1. CrVS4 [No. 187], for T = 600 K: r²SCAN+rVV10 median free path (heat carriers) 45 nm, median speed (heat carriers) 3.7 km/s, median lifetime (heat carriers) 8.2 ps
2. La3BeInS7 [P63], at 600 K: r²SCAN median free path (heat carriers) 27 nm, median speed (heat carriers) 2.4 km/s, median lifetime (heat carriers) 7.4 ps
3. BaGeOF4 [Pbcm], at 300 K: r²SCAN median free path (heat carriers) 12 nm, median speed (heat carriers) 2.3 km/s, median lifetime (heat carriers) 5.5 ps
4. MgSn4Te5 [No. 166], for T = 300 K: r²SCAN+rVV10 (remark: These force constants put the top of the spectrum at 202 cm⁻¹, where frozen waves give 222, so the fit is doubtful) median free path (heat carriers) 4.1 nm, median speed (heat carriers) 1.4 km/s, median lifetime (heat carriers) 3.1 ps
5. AgAlGeSe4 [No. 82], for T = 300 K: r²SCAN+rVV10 median free path (heat carriers) 57 nm, median speed (heat carriers) 1.8 km/s, median lifetime (heat carriers) 29 ps
6. olivine-type CaMnGeO4, for T = 600 K: r²SCAN+U median free path (heat carriers) 19 nm, median speed (heat carriers) 3.1 km/s, median lifetime (heat carriers) 5.3 ps
7. rock salt InN [No. 225], for T = 300 K: r²SCAN median free path (heat carriers) 57 nm, median speed (heat carriers) 3.7 km/s, median lifetime (heat carriers) 14 ps
8. GdCuO2 [R-3m], at 600 K: r²SCAN median free path (heat carriers) 65 nm, median speed (heat carriers) 2.8 km/s, median lifetime (heat carriers) 20 ps
9. CoInCr4Se8 [No. 216], for T = 600 K: r²SCAN median free path (heat carriers) 14 nm, median speed (heat carriers) 2.2 km/s, median lifetime (heat carriers) 4.3 ps
10. BaSrRhO3 [No. 12], for T = 300 K: r²SCAN median free path (heat carriers) 32 nm, median speed (heat carriers) 2.6 km/s, median lifetime (heat carriers) 11 ps
11. MgInF5 [No. 15], for T = 300 K: r²SCAN median free path (heat carriers) 8.2 nm, median speed (heat carriers) 2.8 km/s, median lifetime (heat carriers) 2.6 ps
12. ilmenite NaSbO3 [No. 148], for T = 600 K: r²SCAN median free path (heat carriers) 17 nm, median speed (heat carriers) 3.3 km/s, median lifetime (heat carriers) 5.0 ps
13. ordered Mg0.5Zn0.5S [No. 156], for T = 600 K: r²SCAN median free path (heat carriers) 53 nm, median speed (heat carriers) 2.7 km/s, median lifetime (heat carriers) 17 ps
14. SrCa5S6 [No. 12], for T = 300 K: r²SCAN median free path (heat carriers) 41 nm, median speed (heat carriers) 3.3 km/s, median lifetime (heat carriers) 12 ps
15. Ti6O [No. 162], for T = 300 K: r²SCAN median free path (heat carriers) 22 nm, median speed (heat carriers) 2.9 km/s, median lifetime (heat carriers) 8.5 ps
16. Ca3WO6 [R-3], at 300 K: r²SCAN median free path (heat carriers) 57 nm, median speed (heat carriers) 3.0 km/s, median lifetime (heat carriers) 18 ps